DFT (PBEsol) predicts that interstitial Cl at the prismatic ⟨a⟩ edge dislocation in Ru (P63/mmc) (Burgers vector 1/3⟨11-20⟩, line along [0001], glide plane (1-100), one defect per 8.5 Å of line) has a Cl nearest-neighbour distance in bulk of 2.09 Å and a Löwdin charge of Cl in the bulk of 0.61 e.
HISS gives an O vacancy near the interface of amorphous HfO2 on amorphous Al2O3 (3.1 Å into the amorphous Al2O3 from interface 2, at a site bonded to 3 Al) (remark: one site in one model; shallow levels aren't counted; the defect moves or rebonds away from this site; a lower structure may be missing) a stable charge state at the a-HfO2 VBM of 2 e and a stable charge state at the CBM of amorphous HfO2 of 0.00 e.
r²SCAN+rVV10 gives polar orthorhombic (Pca21) ZrO2 with Y on 6.25% of the cation sites and compensating vacancies on 1.56% of the O sites ((001) film at -1% biaxial strain, one quasi-random Zr30Y2O63 cell, uniform polarization reversal with the polar and spacer layers swapping roles) a transition-state volume per cation of 33.79 Å^3 and a calculated energy gap (at the transition state) of 4.01 eV.
ωB97M-V/SMD//B3LYP-D4 gives the first intermediate in the aqueous cleavage of the Si-N bond of Si(NH2)2(OH)-NHSiH3 (a cluster model of silicon nitride) by water (helped by F⁻) (3 further explicit waters, etchant at 1 mol/L, associative path; at this point: adduct) a bond order (Wiberg) of the Si–N linkage to the departing fragment of 0.73, an IAO atomic charge at the Si centre of 1.72 e and a charge of the departing N atom in the intrinsic atomic orbital basis of -1.19 e.
detailed balance with unit sticking on r²SCAN+rVV10//rev-vdW-DF2 predicts that Mo(CH2CHCH2)Cp(CO)2 adsorbed on Mo(321) (remark: the same calculation in rev-vdW-DF2 missed its lab check on binding energies; some starts fell apart, so it may be short-lived) has a log10 of the desorption rate constant in s⁻¹ at 200 °C of -49.2, a log10 of the desorption rate constant in s⁻¹ at 300 °C of -37.0 and a log10 of the desorption rate constant in s⁻¹ at 400 °C of -28.5.
transition-state theory on rev-vdW-DF2//r²SCAN+rVV10 gives the reaction thiophene → C4H4S* (with its ring open) on Cu (111), bare (0.88 nm² surface unit cell, gas-phase pressure of 10 Pa) (remark: this method missed its lab check on sticking probabilities) an activation energy of the reaction from the adsorbed state, from the local Arrhenius slope at 250 °C of 0.73 eV, a log10 k_fwd (k_fwd in s⁻¹, adsorbed reactant) at 250 °C of 4.6, a log10 of the reverse rate constant in s⁻¹ at 250 °C of 8.1 and a lg(rf / s⁻¹) per site, reverse reaction excluded, T = 250 °C of -2.1.
r²SCAN+rVV10 gives adsorbed SO2 on clean anatase-TiO2(101) (not dissociated, surface concentration 0.86E14 cm-2) a Q_Bader(adsorbate), net of -0.09 e and an adsorption-induced vacuum level shift of 0.09 eV.
HSE06 on r²SCAN geometries predicts that a Zn atom (bonded to 4 O; 3.58 Å from the defect) at interstitial H (charge -1; as H on metal; nearest metals Zn at 1.6 Å, In at 2.1 Å, Ga at 2.3 Å, Ga at 2.9 Å and Ga at 3.0 Å) in a-InGaZnO4 cooled at a rate of 270 × 10¹² K/s (remark: such values missed their lab check; a learned potential made the glass; usually not the lowest form at this charge) has a C_Q (e²qQ/h) of ⁶⁷Zn of 19.4 MHz.